Computed values

Within HSE06-D3(BJ)//r2SCAN+rVV10, the reaction Ru(tmm)(CO)3 → Ru(tmm)(CO)2* + CO (Ru(tmm)(CO)3 = tricarbonyl(trimethylenemethane)ruthenium) at a full inhibitor layer of aniline (bound by aniline → C6H6N* + H*; 1.4 per nm²), less one molecule per cell, on dried a-SiO₂ with strained, exposed Si sites and 1.4 free OH/nm² (surface cell area 1.45 nm²) (remark: not checked against measurements; one patch of a glass that a learned potential made; the slab has a lower form) is found to have a reaction energy (from the separated reactants to the adsorbed products) of 0.34 eV and a reaction energy (from the separated reactants to the separated products) of 0.54 eV. Within optB88-vdW//rev-vdW-DF2, H elimination from adsorbed cyclo[CH(SiH)CHCHCHCH] to adsorbed cyclo[CH(Si)CHCHCHCH] plus adsorbed H on the Si-terminated NbSi₂(10-12) surface (remark: not checked against measurements) is found to have a reaction energy (each species adsorbed separately) of -0.36 eV. Within RPBE//rev-vdW-DF2, the reaction Ti(CH3CH(CH2)CH3)(N(CH3)2)2Cl* → Ti(CH3C(CH2)CH3)(N(CH3)2)2Cl* + H* on Al-terminated γ-TiAl(110) (remark: this method puts whole depositions too far uphill) is found to have a reaction energy (each species adsorbed separately) of 0.40 eV. The reaction BCl* → B* + Cl* (decomposition of an adsorbed fragment; the group's Cl moves to a surface Ge atom that is three or more bonds from its site) bridging neighbouring atoms of two dimers in one row (Ge and Ge) on otherwise bare Si(001)-2×1 with a single-atomic-layer Ge termination (2.36 nm² supercell) was studied in r2SCAN+rVV10 (remark: not checked against measurements; the surface rearranged as it relaxed), where its reaction energy equals 0.91 eV and its reaction energy (to the product, at the best site found) equals 0.66 eV. Within optB88-vdW//r2SCAN+rVV10, the reaction Hf(NMe2)4 → HfC8H24N4(H)* (in which the surface's O-H bond parts, with what it took from the surface in brackets; Hf(NMe2)4 = tetrakis(dimethylamido)hafnium) at a full inhibitor layer of butylamine (bound by BuNH2 + OH* → C4H10N* + H2O; 4.2 per nm²), less one molecule per cell, on amorphous HfO₂ with 6.7 OH/nm² (surface cell area 1.19 nm²) (remark: not checked against measurements; one patch of a glass that a learned potential made) is found to have a reaction energy (from the separated reactants to the adsorbed products) of -1.11 eV. Within optB88-vdW//rev-vdW-DF2, CH₃OH* → CH₃O* + H* on Ir(211) (remark: not checked against measurements) is found to have a reaction energy (each species adsorbed separately) of -0.75 eV. Within optB88-vdW//rev-vdW-DF2, CH₃I(a) → CH₃(a) + I(a) on Al₃Sc(111)-Al/Sc (remark: not checked against measurements) is found to have a reaction energy (each species adsorbed separately) of -1.53 eV. ligand dissociation AlH(acac)* → acac* + AlH* on the (0001) facet of Ru (acac: acetylacetonate) was studied in rev-vdW-DF2 (remark: this method puts whole depositions too far uphill), where its reaction energy (each species adsorbed separately) equals 0.92 eV. Within r2SCAN+rVV10, the reaction AlCl3 → AlCl2* + Cl* on bare (110) face of tungsten (surface cell area 1.13 nm²) (remark: not checked against measurements) is found to have a reaction energy (from the separated reactants to the adsorbed products, with the surface annealed) of -3.17 eV. the reaction RhCl* + H* → Rh* + HCl* on Rh(111) was studied in optB88-vdW//rev-vdW-DF2 (remark: this method puts whole depositions too far uphill), where its reaction energy (each species adsorbed separately) equals 1.47 eV. Within rev-vdW-DF2//r2SCAN+rVV10, the reaction Cl* + H* → HCl(g) (recombinative desorption) at neighbouring atoms of two dimers in one row (Si-Cl and Si-H) on otherwise hydrogen-terminated silicon (001)-(2×1) with one phosphorus atom just below the adsorption site (2.36 nm² supercell) (remark: not checked against measurements) is found to have a reaction energy (to the separated products) of 2.00 eV, a reaction energy (to the adsorbed products, before desorption) of 1.83 eV and a desorption energy of the gaseous product of 0.18 eV. The reaction [C2H5O]* + MoCl5 → Cl* + [C2H5O]MoCl4 at a full inhibitor layer of ethanol (bound by EtOH + OH* → C2H5O* + H2O; 5.4 per nm²) on amorphous Al₂O₃ with 7.2 OH/nm² (surface cell area 1.11 nm²) was studied in r2SCAN+rVV10 (remark: not checked against measurements; one patch of a glass that a learned potential made; the slab has a lower form), where its reaction energy (from the separated reactants to the separated products) equals -0.47 eV. Within rev-vdW-DF2 on r2SCAN+rVV10 geometries, the reaction Si-O + NH3 → Si-NH2 + H-O of one molecule with one Si-O bond in Si₂₇C₁₈O₄₅H₅₄ model of porous organosilicate glass (SiCOH) with two methyls for every three silicon atoms (mean value for 3 representative bonds) (remark: the same calculation in r2SCAN+rVV10 missed its lab check on reaction energies; the glass is a bond-switching model) is found to have a reaction energy (from the free gas and the empty glass, negative if favourable) of 0.54 eV. Within r2SCAN+rVV10//rev-vdW-DF2, the surface reaction SiClI₃(a) → SiClI₂(a) + I(a) on the Si termination of TiSi(210) (unit cell axes b < c < a) (remark: not checked against measurements; an adsorbate has partly split) is found to have a reaction energy (each species adsorbed separately) of -0.86 eV. breakdown of CH₃CH(C)NC(CH₃)NCH(CH)CH₃ already adsorbed on cobalt (0001) into CH₃CH(CH)NC(CH₃)N* and CH₃CHC* was studied in r2SCAN+rVV10//rev-vdW-DF2 (remark: not checked against measurements; its magnetic state may differ from rev-vdW-DF2's), where its reaction energy (each species adsorbed separately) equals -0.90 eV. Within r2SCAN+rVV10, the reaction ZnEt2 → ZnEt* + Et* (ZnEt2 = diethylzinc) at a full inhibitor layer of (dimethylamino)trimethylsilane (bound by SiMe3(NMe2) → SiC5H14N* + ½ H2; 2.0 per nm²), less one molecule per cell, on bare (110) face of molybdenum (surface cell area 1.54 nm²) (remark: not checked against measurements) is found to have a reaction energy (from the separated reactants to the adsorbed products) of -2.91 eV. the cleavage of adsorbed SiH₂Br₂ into adsorbed SiHBr₂ and one H adatom on the Si-terminated (021) face of TiSi₂ in the C49 structure (lattice constants ordered a < c < b) was studied in r2SCAN+rVV10//rev-vdW-DF2 (remark: not checked against measurements), where its reaction energy (each species adsorbed separately) equals -1.21 eV. the reaction Ni(CH3CH(CH3)NC(CH3)NC(CH3)CH3)(iPr-amd)* → Ni(iPr-amd)* + CH3CH(CH3)NC(CH3)NC(CH3)CH3* on Al/Ni-terminated NiAl(110) (iPr-amd: N,N'-diisopropylacetamidinate) was studied in rev-vdW-DF2 (remark: this method puts whole depositions too far uphill), where its reaction energy (each species adsorbed separately) equals -0.28 eV. Within optB88-vdW//rev-vdW-DF2, the surface reaction Co(CH₃NC(CH₃)NCH₂)_ads → Co_ads + CH₃NC(CH₃)NCH₂_ads on Co/Si-terminated CoSi(100) (remark: this method puts whole depositions too far uphill) is found to have a reaction energy (each species adsorbed separately) of 0.17 eV. Within RPBE//r2SCAN+rVV10, the reaction 2 N (adatoms) → N2(g) (desorption of a group V dimer) at two adatoms in neighbouring hollows (bare N and bare N) on clean AlN(0001) with N adatoms (not counting the cost of moving one adatom there from the 2×2 pattern, 1.00 nm² cell) (remark: not checked against measurements) is found to have a reaction energy (to the separated products) of 2.60 eV. Within rev-vdW-DF2, CCCH₂O* → CCCHO* + H* on Cu(111) (remark: not checked against measurements) is found to have a reaction energy (each species adsorbed separately) of 0.23 eV. The reaction Si-O + H2O → Si-OH + H-O of one molecule with one Si-O bond in amorphous SiO_x (x = 1.75) in a supercell of composition Si₄₀O₇₀ (mean value for 3 representative bonds) was studied in PBE0-D3(BJ) on r2SCAN+rVV10 geometries (remark: the same calculation in r2SCAN+rVV10 missed its lab check on reaction energies; the glass is a bond-switching model), where its reaction energy (from the free gas and the empty glass, negative if favourable) equals 0.68 eV. Within optB88-vdW//rev-vdW-DF2, the decomposition of surface-bound Ru(CO)₅ to surface-bound Ru(CO)₄ and CO on aluminum-terminated RuAl(100) (remark: this method puts whole depositions too far uphill) is found to have a reaction energy (each species adsorbed separately) of -0.45 eV. splitting of chemisorbed SiH₂F into adsorbed SiH₂ and a fluorine adatom on Si-terminated TaSi₂(10-12) was studied in rev-vdW-DF2 (remark: not checked against measurements), where its reaction energy (each species adsorbed separately) equals -0.08 eV.